First-principles data

RhSi (Pnma, no. 62), P interstitial, P kicks out one Si and occupies its site, P2 partial pressure of 1 bar, neglecting compound formation by DFT-r2SCAN (remark: not checked against measurements; the lowest interstitial has a host atom off its site, which may take a high barrier to reach; in the undisturbed crystal it would dissolve less, bind to vacancies more strongly and perhaps move faster) → log₁₀ c_eq (dissolved P atoms per host atom, T = 100 °C) -25.9, log₁₀ c_eq (dissolved P atoms per host atom, T = 400 °C) -16.4, log₁₀ c_eq (dissolved P atoms per host atom, T = 800 °C) -11.8